Simulation summary

crystal, space group, system, functional, electron effective mass m* [m_0]
ScYAl2O6, P-3m1, "+1.6% biaxial strain in the (11-20) plane, other dimensions held", LDA, 0.42